DFT results

With PET-OMat-S (machine-learned potential), we obtain for hexagonal C2 Mo1 Nb1 (P-6m2, #187) a volume per atom of 11.1 A^3/atom.
Calculations on tetragonal Cu2 Li1 Y2 (P4/mbm, #127) with r²SCAN yield a volume per atom of 21.3 A^3/atom.